[HSE] interstitial H near the interface of Al2O3 on In0.5Ga0.5As(110), 0.1 Å into the In0.5Ga0.5As from interface 2, the lower (110) face of In0.5Ga0.5As against Al2O3, bonded to 1 As at charge +1, bonded to 1 Ga at charge -1 (remark: one site in one model; shallow levels aren't counted; its depth differs with its charge): charge state stable throughout the band gap of In₀.₅Ga₀.₅As = 1 e